At the r2SCAN level, AcScRuO₆ (P312) shows a dNN(Ru–O) of 1.92 Å, a dNN(Sc–O) of 2.09 Å and a dNN(Ac–O) of 2.52 Å.
At the r2SCAN level, TiNb₃C₂As₂ (P3m1) shows a dNN(Ti–C) of 2.19 Å, a dNN(Nb–C) of 2.22 Å, a dNN(Ti–As) of 2.62 Å and a dNN(Nb–As) of 2.65 Å.
According to r2SCAN, Ba2AgIn3Al4 (P-4m2) has a dNN(Ag–Al) of 2.77 Å, a dNN(In–Al) of 2.77 Å and a dNN(Ba–In) of 3.59 Å.
At the r2SCAN level, Zr6CoZn5 (Immm) shows a dNN(Zr–Co) of 2.82 Å and a dNN(Zr–Zn) of 2.85 Å.
At the r2SCAN+rVV10 level, TiMo₂Se₂S₄ (P3m1) shows a dNN(Mo–S) of 2.42 Å and a dNN(Ti–Se) of 2.51 Å.
According to r2SCAN, PdAgAu₄ (C2/m) has a nearest-neighbour Au–Au distance of 2.81 Å and a dNN(Pd–Ag) of 2.83 Å.
According to r2SCAN+U, In₂PuCl₆ (P2₁/c) has a dNN(Pu–Cl) of 2.60 Å and a dNN(In–Cl) of 3.12 Å.
At the r2SCAN+U level, Li₂Fe₂NpO₆ (C2/m) shows a dNN(Li–O) of 2.02 Å, a dNN(Fe–O) of 2.04 Å and a dNN(Np–O) of 2.07 Å.